First-principles data

subsurface interstitial F under the Si-terminated tetragonal WSi2(112) surface, the most weakly bound atom of an adsorbed layer of 9.7 F atoms/nm² (8 per cell), with the others left on the surface, most stable site 2.15 to 4.3 Å deep
functional: rev-vdW-DF2
remark: metastable, as a structure with a displaced host atom lies lower
Δr_max of the host atoms (due to all F in the cell): 0.73 Å
energy cost of the host-lattice distortion caused by all F atoms in the cell together: 4.34 eV